Calculated properties

Calculations on Ni₃PdGe₄ (space group Pm) with DFT (PBE) yield a formation energy per atom of -0.29 eV/atom. With GFN1-xTB (tight binding), we obtain for Si₃C₂ (space group Imm2) (at a pressure of 20 GPa) a theoretical bandgap energy of 0.00 eV. With r2SCAN meta-GGA, we obtain for Sn5S4Se (space group Immm) (remark: doubtful: it includes the strain energy of another functional's geometry) a formation energy per atom of -0.39 eV/atom. With DFT (PBE), we obtain for Pb₄Se₃Te (space group Imm2) a theoretical bandgap energy of 0.83 eV. Calculations on LuCoGa5 (space group P4/mmm) (-3% uniaxial strain along [001]) with DFT (PBE) yield a density of electronic states g(E) within roughly 0.2 eV on either side of the Fermi level of 0.313 states/eV per atom, a strain energy E_s of 6.823 meV per atom and a stress along the uniaxial loading direction (positive for tension) of -4.264 GPa. With PET-OMAD-S (machine-learned potential), we obtain for NbYB₄ (space group Pmmm) a B_0 of 207 GPa. With DFT (PBEsol), we obtain for Ni₃CoSi₈ (space group P4/mmm) (+2.25% shear, axes [110] and [001]) a density of electronic states g(E) within roughly 0.4 eV on either side of the Fermi level of 0.183 states/eV per atom, a strain energy E_s of 2.189 meV per atom and a stress in shear of 2.447 GPa. Calculations on ScB₂N₃ (space group Cm) with DFT (PBE) yield a cell volume per atom of 8.8 A^3/atom. Calculations on ZrCr₂O₅ (space group Cmcm) with PBE+U yield an a of 3.951 angstrom, a lattice constant b of 9.898 angstrom and a c lattice constant of 10.21 angstrom. Calculations on AgNaClBr (space group R3m) with DFT (PBEsol) yield an a of 4.057 angstrom, a c lattice constant of 19.12 angstrom, a crystallographic density D_x of 4.502 g/cc, an average nearest-neighbour interatomic distance of 2.790 angstrom, a minimum first-shell coordination distance d_min of Na of 2.789 angstrom and a longest Na–neighbour distance in the first coordination sphere of 2.963 angstrom. With GFN1-xTB (tight binding), we obtain for Ni₂Co₂GeSi₃ (space group Pm) (remark: without LO-TO splitting) a highest Γ-point phonon frequency of 382 1/cm. With DFT (PBE), we obtain for MgFe6P4 (space group P-6m2) a magnetic moment per atom of 0.00 μB/atom. Calculations on Nb₃Hf₂CN₄ (space group Cm) (+4.5% shear, axes [001] and [010]) with DFT (PBEsol) yield an average nearest-neighbour interatomic distance of 2.163 angstrom, a minimum first-shell coordination distance d_min of N of 2.152 angstrom and a longest N–neighbour distance in the first coordination sphere of 2.364 angstrom. Calculations on barium boride (space group Pm-3m) (-2.4% isotropic strain within the (110) plane) with PBE+D3(BJ) yield a strain energy E_s of 15.09 meV per atom and a mean in-plane stress σ_∥ (positive = tensile) of -9.587 GPa. In the lab, Ta2O5 (phase not stated) shows a formation enthalpy of -2090.9 kJ/mol (298 K). Calculations on Ta2O5 (space group Pmm2) with DFT (PBE) yield a formation energy per atom of -2.81 eV/atom. In experiments on Cu (Fm-3m), the C44 is 75.4 GPa (single crystal, 298 K, adiabatic), the Poisson's ratio is 0.35 (fcc), the longitudinal speed of sound is 4700 m/s (typical value), the transverse speed of sound is 2.27 km/s (approximate) and the Debye temperature is 342 K (fcc, 0 K, calorimetric). With DFT-LDA, we obtain for copper an elastic stiffness constant C44 of 97.99 GPa, a ν_VRH of 0.348, a polycrystalline P-wave velocity of 5.304 km s⁻¹, a v_t (polycrystal) of 2.560 km s⁻¹ and a Θ_D (elastic) of 385.3 K.